Simulation summary

low-density amorphous structure of InGaZnO4 at 4.75 grams per cubic centimetre, O atom (neighbours Ga at 1.91 Å (which has 4 O), In at 2.05 Å (5 O), In at 2.25 Å (5 O), In at 2.65 Å (6 O)), pristine, quenched model 2, 1 eV broadening, energies calibrated against the measured ZnO peak by LAK with a full core hole on r2SCAN geometries (remark: such values missed their lab check; a learned potential made the glass) -> onset of the O K-edge absorption (where the cross-section reaches 0.25 Mb) 531.62 eV, centroid of the O K-edge absorption (over 528 to 548 eV) 538.14 eV, peak energy of the O K-edge absorption (1st of 2 peaks) 533.7 eV, peak energy of the O K-edge absorption (2nd of 2 peaks) 538.3 eV
non-crystalline In–Ga–Zn oxide with [In]:[Ga]:[Zn] = 2:2:1, O atom (of a hydroxyl; neighbours Ga at 1.89 Å (which has 4 O), Zn at 2.15 Å (5 O); H at 0.967 Å; 0.97 Å from the defect) at interstitial H (charge +1; as a hydroxyl; nearest metals Ga at 2.3 Å, Zn at 2.6 Å, Ga at 2.9 Å, In at 3.1 Å and Ga at 3.2 Å), 1 eV line broadening, absolute energy scale set by the measured peak of ZnO by LAK with a full core hole on r2SCAN geometries (remark: such values missed their lab check; a learned potential made the glass; includes a lasting rearrangement of the glass) -> onset of the O K-edge absorption (where the cross-section reaches 0.25 Mb) 533.30 eV, centroid of the O K-edge absorption (over 528 to 548 eV) 539.21 eV, peak energy of the O K-edge absorption (1st of 2 peaks) 535.8 eV, peak energy of the O K-edge absorption (2nd of 2 peaks) 539.7 eV
non-crystalline In–Ga–Zn oxide with [In]:[Ga]:[Zn] = 5:1:3, O atom (of a hydroxyl; neighbours Ga at 1.92 Å (which has 4 O), Zn at 2.04 Å (4 O), In at 2.47 Å (6 O); H at 1.002 Å; 1.0 Å from the defect) at interstitial H (charge +1; as a hydroxyl; nearest metals Zn at 2.2 Å, Ga at 2.4 Å, In at 2.5 Å, In at 2.8 Å and In at 2.9 Å), 1 eV line broadening, absolute energy scale set by the measured peak of ZnO by r2SCAN with half a core hole (remark: such values missed their lab check; a learned potential made the glass) -> onset of the O K-edge absorption (where the cross-section reaches 0.25 Mb) 533.97 eV, centroid of the O K-edge absorption (over 528 to 548 eV) 540.25 eV, peak energy of the O K-edge absorption (the only peak) 539.8 eV
non-crystalline In–Ga–Zn oxide with [In]:[Ga]:[Zn] = 4:1:1, O atom (neighbours In at 2.10 Å (which has 5 O), In at 2.12 Å (5 O), In at 2.12 Å (5 O), In at 2.52 Å (6 O); 2.74 Å from the defect) at an O vacancy (charge +2; the missing O was bonded to 3 In and 1 Zn; nearest metals In at 2.3 Å, In at 2.4 Å, In at 2.4 Å, Zn at 2.7 Å and Ga at 3.6 Å), 1 eV line broadening, absolute energy scale set by the measured peak of ZnO by LAK with a full core hole on r2SCAN geometries (remark: such values missed their lab check; a learned potential made the glass; includes a lasting rearrangement of the glass) -> onset of the O K-edge absorption (where the cross-section reaches 0.25 Mb) 531.00 eV, centroid of the O K-edge absorption (over 528 to 548 eV) 538.25 eV, peak energy of the O K-edge absorption (1st of 3 peaks) 533.2 eV, peak energy of the O K-edge absorption (2nd of 3 peaks) 538.8 eV, peak energy of the O K-edge absorption (3rd of 3 peaks) 542.4 eV
amorphous In-Ga-Zn oxide (In:Ga:Zn = 3:1:1), O atom (neighbours Ga at 1.94 Å (which has 4 O), In at 2.07 Å (4 O), In at 2.19 Å (6 O), In at 2.30 Å (6 O)), defect-free, quenched sample 2, 1 eV broadening, energy scale calibrated to ZnO's measured peak by r2SCAN with a full core hole (remark: such values missed their lab check; a learned potential made the glass) -> onset of the O K-edge absorption (where the cross-section reaches 0.25 Mb) 532.09 eV, centroid of the O K-edge absorption (over 528 to 548 eV) 538.33 eV, peak energy of the O K-edge absorption (1st of 2 peaks) 534.7 eV, peak energy of the O K-edge absorption (2nd of 2 peaks) 537.2 eV
amorphous In-Zn-O with In:Zn = 1:3, random O atom, pristine by r2SCAN with a full core hole (remark: such values missed their lab check; a learned potential made the glass) -> onset of the O K-edge absorption (where the cross-section reaches 0.25 Mb, with 1 eV broadening, calibrated to ZnO's measured peak, mean over 32 sites) 531.87 eV, onset of the O K-edge absorption (where the cross-section reaches 0.25 Mb, with 1 eV broadening, calibrated to ZnO's measured peak, lowest of 32 sites) 531.15 eV, onset of the O K-edge absorption (where the cross-section reaches 0.25 Mb, with 1 eV broadening, calibrated to ZnO's measured peak, highest of 32 sites) 532.41 eV, scatter (1σ) of the onset of the O K-edge absorption (over 32 sites) 0.29 eV, onset of the O K-edge absorption (where the cross-section reaches 0.25 Mb, with 1 eV broadening, calibrated to ZnO's measured peak, mean over the 6 sites where it's bonded to 2 In and 2 Zn) 531.84 eV, onset of the O K-edge absorption (where the cross-section reaches 0.25 Mb, with 1 eV broadening, calibrated to ZnO's measured peak, mean over the 3 sites where it's bonded to 3 In and 1 Zn) 531.73 eV
amorphous In-Zn-O with In:Zn = 1:1, mean spectrum of 8 random O atoms, pristine, quenched model 3, 1 eV broadening, energies calibrated against the measured ZnO peak by LAK with a full core hole on r2SCAN geometries (remark: such values missed their lab check; a learned potential made the glass) -> onset of the O K-edge absorption (where the cross-section reaches 0.25 Mb) 531.89 eV, centroid of the O K-edge absorption (over 528 to 548 eV) 538.38 eV, peak energy of the O K-edge absorption (1st of 2 peaks) 533.7 eV, peak energy of the O K-edge absorption (2nd of 2 peaks) 537.6 eV
non-crystalline In–Ga–Zn oxide with [In]:[Ga]:[Zn] = 5:1:6, O atom (neighbours Zn at 1.87 Å (which has 4 O), In at 2.03 Å (5 O), In at 2.14 Å (6 O); 2.9 Å from the defect) at an O vacancy (charge +2; the missing O was bonded to 2 In and 1 Ga; nearest metals In at 2.2 Å, Ga at 2.5 Å, Zn at 3.2 Å, Zn at 3.3 Å and In at 3.3 Å), 1 eV line broadening, absolute energy scale set by the measured peak of ZnO by r2SCAN with a full core hole (remark: such values missed their lab check; a learned potential made the glass; includes a lasting rearrangement of the glass) -> onset of the O K-edge absorption (where the cross-section reaches 0.25 Mb) 531.36 eV, centroid of the O K-edge absorption (over 528 to 548 eV) 538.66 eV, peak energy of the O K-edge absorption (1st of 3 peaks) 533.5 eV, peak energy of the O K-edge absorption (2nd of 3 peaks) 540.6 eV, peak energy of the O K-edge absorption (3rd of 3 peaks) 546.4 eV
non-crystalline In–Ga–Zn oxide with [In]:[Ga]:[Zn] = 1:1:2, O atom (neighbours Zn at 1.83 Å (which has 4 O), Zn at 1.91 Å (4 O), Zn at 1.92 Å (4 O)), pristine, quenched model 1, 1 eV broadening, energies calibrated against the measured ZnO peak by LAK with a full core hole on r2SCAN geometries (remark: such values missed their lab check; a learned potential made the glass) -> onset of the O K-edge absorption (where the cross-section reaches 0.25 Mb) 531.36 eV, centroid of the O K-edge absorption (over 528 to 548 eV) 538.51 eV, peak energy of the O K-edge absorption (1st of 4 peaks) 533.4 eV, peak energy of the O K-edge absorption (2nd of 4 peaks) 535.9 eV, peak energy of the O K-edge absorption (3rd of 4 peaks) 537.7 eV, peak energy of the O K-edge absorption (4th of 4 peaks) 547.1 eV
amorphous In-Ga-Zn oxide (In:Ga:Zn = 2:1:2), O atom (neighbours Zn at 2.00 Å (which has 4 O), Zn at 2.02 Å (4 O), In at 2.18 Å (5 O), In at 2.25 Å (6 O); 2.7 Å from the defect) at an O vacancy (charge 0; the missing O was bonded to 2 Ga and 1 Zn; nearest metals Ga at 1.4 Å, Ga at 1.7 Å, Zn at 2.0 Å, Zn at 3.0 Å and In at 3.2 Å), 1 eV broadening, energy scale calibrated to ZnO's measured peak by r2SCAN with a full core hole (remark: such values missed their lab check; a learned potential made the glass) -> onset of the O K-edge absorption (where the cross-section reaches 0.25 Mb) 531.92 eV, centroid of the O K-edge absorption (over 528 to 548 eV) 538.13 eV, peak energy of the O K-edge absorption (1st of 2 peaks) 533.5 eV, peak energy of the O K-edge absorption (2nd of 2 peaks) 537.9 eV
non-crystalline In–Ga–Zn oxide with [In]:[Ga]:[Zn] = 1:3:2, O atom (neighbours Ga at 1.87 Å (which has 4 O), Zn at 2.00 Å (5 O), In at 2.12 Å (5 O)), pristine, quenched model 1, 1 eV broadening, energies calibrated against the measured ZnO peak by r2SCAN with half a core hole (remark: such values missed their lab check; a learned potential made the glass) -> onset of the O K-edge absorption (where the cross-section reaches 0.25 Mb) 531.39 eV, centroid of the O K-edge absorption (over 528 to 548 eV) 538.93 eV, peak energy of the O K-edge absorption (1st of 3 peaks) 533.6 eV, peak energy of the O K-edge absorption (2nd of 3 peaks) 537.7 eV, peak energy of the O K-edge absorption (3rd of 3 peaks) 540.1 eV
amorphous In-Ga-O with In:Ga = 1:1, O atom (neighbours Ga at 1.87 Å (which has 4 O), Ga at 1.89 Å (5 O), In at 2.02 Å (5 O)), pristine, quenched model 3, 1 eV broadening, energies calibrated against the measured ZnO peak by r2SCAN with half a core hole (remark: such values missed their lab check; a learned potential made the glass) -> onset of the O K-edge absorption (where the cross-section reaches 0.25 Mb) 532.14 eV, centroid of the O K-edge absorption (over 528 to 548 eV) 539.21 eV, peak energy of the O K-edge absorption (1st of 3 peaks) 537.0 eV, peak energy of the O K-edge absorption (2nd of 3 peaks) 539.7 eV, peak energy of the O K-edge absorption (3rd of 3 peaks) 544.0 eV
amorphous Ga2O3, O atom (neighbours Ga at 1.97 Å (which has 4 O), Ga at 2.00 Å (5 O), Ga at 2.03 Å (5 O), Ga at 2.24 Å (5 O)), defect-free, quenched sample 2, 1 eV broadening, energy scale calibrated to ZnO's measured peak by LAK with a full core hole on r2SCAN geometries (remark: such values missed their lab check; a learned potential made the glass) -> onset of the O K-edge absorption (where the cross-section reaches 0.25 Mb) 532.61 eV, centroid of the O K-edge absorption (over 528 to 548 eV) 538.68 eV, peak energy of the O K-edge absorption (1st of 4 peaks) 533.9 eV, peak energy of the O K-edge absorption (2nd of 4 peaks) 536.0 eV, peak energy of the O K-edge absorption (3rd of 4 peaks) 538.4 eV, peak energy of the O K-edge absorption (4th of 4 peaks) 541.0 eV
amorphous In-Ga-O with In:Ga = 3:1, O atom (neighbours Ga at 2.00 Å (which has 5 O), In at 2.09 Å (5 O), In at 2.14 Å (6 O), In at 2.18 Å (5 O)), pristine, quenched model 1, 1 eV broadening, energies calibrated against the measured ZnO peak by r2SCAN with half a core hole (remark: such values missed their lab check; a learned potential made the glass) -> onset of the O K-edge absorption (where the cross-section reaches 0.25 Mb) 531.65 eV, centroid of the O K-edge absorption (over 528 to 548 eV) 538.95 eV, peak energy of the O K-edge absorption (1st of 3 peaks) 533.7 eV, peak energy of the O K-edge absorption (2nd of 3 peaks) 537.6 eV, peak energy of the O K-edge absorption (3rd of 3 peaks) 541.2 eV
non-crystalline In–Ga–Zn oxide with [In]:[Ga]:[Zn] = 3:1:2, O atom (neighbours Zn at 1.90 Å (which has 4 O), In at 2.03 Å (6 O), In at 2.05 Å (6 O)), lower-energy rearrangement of defect-free quenched sample 4, with a broadening of 1 eV, photon energies calibrated to the peak measured for ZnO by LAK with a full core hole on r2SCAN geometries (remark: such values missed their lab check; a learned potential made the glass) -> onset of the O K-edge absorption (where the cross-section reaches 0.25 Mb) 531.51 eV, centroid of the O K-edge absorption (over 528 to 548 eV) 538.23 eV, peak energy of the O K-edge absorption (1st of 2 peaks) 533.2 eV, peak energy of the O K-edge absorption (2nd of 2 peaks) 539.0 eV
amorphous In-Ga-Zn oxide (In:Ga:Zn = 1:2:1), O atom (neighbours Ga at 1.90 Å (which has 4 O), Zn at 1.90 Å (4 O), In at 2.10 Å (6 O), In at 2.47 Å (6 O)), defect-free, quenched sample 3, 1 eV broadening, energy scale calibrated to ZnO's measured peak by r2SCAN with half a core hole (remark: such values missed their lab check; a learned potential made the glass) -> onset of the O K-edge absorption (where the cross-section reaches 0.25 Mb) 532.24 eV, centroid of the O K-edge absorption (over 528 to 548 eV) 539.03 eV, peak energy of the O K-edge absorption (1st of 2 peaks) 534.5 eV, peak energy of the O K-edge absorption (2nd of 2 peaks) 539.6 eV
non-crystalline In–Ga–Zn oxide with [In]:[Ga]:[Zn] = 10:1:1, O atom (neighbours In at 2.13 Å (which has 5 O), In at 2.14 Å (5 O), In at 2.16 Å (5 O), In at 2.22 Å (6 O)), lower-energy rearrangement of defect-free quenched sample 3, with a broadening of 1 eV, photon energies calibrated to the peak measured for ZnO by r2SCAN with a full core hole (remark: such values missed their lab check; a learned potential made the glass) -> onset of the O K-edge absorption (where the cross-section reaches 0.25 Mb) 531.52 eV, centroid of the O K-edge absorption (over 528 to 548 eV) 538.70 eV, peak energy of the O K-edge absorption (1st of 4 peaks) 533.3 eV, peak energy of the O K-edge absorption (2nd of 4 peaks) 536.1 eV, peak energy of the O K-edge absorption (3rd of 4 peaks) 540.0 eV, peak energy of the O K-edge absorption (4th of 4 peaks) 545.8 eV
amorphous In-Ga-Zn oxide (In:Ga:Zn = 2:1:1), O atom (of a hydroxyl; neighbours In at 2.17 Å (which has 6 O), In at 2.25 Å (6 O), In at 2.29 Å (6 O); H at 0.967 Å; 0.97 Å from the defect) at interstitial H (charge +1; as a hydroxyl; nearest metals In at 2.7 Å, In at 2.7 Å, In at 2.8 Å, In at 3.2 Å and Ga at 3.4 Å), 1 eV broadening, energy scale calibrated to ZnO's measured peak by LAK with a full core hole on r2SCAN geometries (remark: such values missed their lab check; a learned potential made the glass) -> onset of the O K-edge absorption (where the cross-section reaches 0.25 Mb) 533.36 eV, centroid of the O K-edge absorption (over 528 to 548 eV) 539.27 eV, peak energy of the O K-edge absorption (1st of 2 peaks) 535.8 eV, peak energy of the O K-edge absorption (2nd of 2 peaks) 539.9 eV
non-crystalline In–Ga–Zn oxide with [In]:[Ga]:[Zn] = 1:3:6, O atom (neighbours Zn at 1.82 Å (which has 4 O), Zn at 1.89 Å (4 O), Zn at 1.91 Å (4 O); 2.63 Å from the defect) at an O vacancy (charge +2; the missing O was bonded to 1 Ga and 2 Zn; nearest metals Zn at 1.9 Å, Ga at 2.4 Å, Zn at 2.5 Å, Ga at 2.8 Å and Zn at 3.6 Å), 1 eV line broadening, absolute energy scale set by the measured peak of ZnO by LAK with a full core hole on r2SCAN geometries (remark: such values missed their lab check; a learned potential made the glass) -> onset of the O K-edge absorption (where the cross-section reaches 0.25 Mb) 531.07 eV, centroid of the O K-edge absorption (over 528 to 548 eV) 538.97 eV, peak energy of the O K-edge absorption (1st of 5 peaks) 534.1 eV, peak energy of the O K-edge absorption (2nd of 5 peaks) 536.3 eV, peak energy of the O K-edge absorption (3rd of 5 peaks) 538.1 eV, peak energy of the O K-edge absorption (4th of 5 peaks) 540.6 eV
In2O3 with an amorphous structure, O atom (neighbours In at 2.08 Å (which has 5 O), In at 2.14 Å (5 O), In at 2.23 Å (5 O), In at 2.26 Å (6 O)), pristine, quenched model 3, 1 eV broadening, energies calibrated against the measured ZnO peak by r2SCAN with a full core hole (remark: such values missed their lab check; a learned potential made the glass) -> onset of the O K-edge absorption (where the cross-section reaches 0.25 Mb) 531.68 eV, centroid of the O K-edge absorption (over 528 to 548 eV) 538.27 eV, peak energy of the O K-edge absorption (1st of 3 peaks) 533.2 eV, peak energy of the O K-edge absorption (2nd of 3 peaks) 538.7 eV, peak energy of the O K-edge absorption (3rd of 3 peaks) 546.6 eV